DFT results

atomic H adsorbed on Ir(111) precovered with 1.9 (MeCp) per nm² (lateral cell area: 1.61 nm²) was studied in rev-vdW-DF2, where its nearest-neighbour H_ads–Ir_surf distance equals 1.60 Å.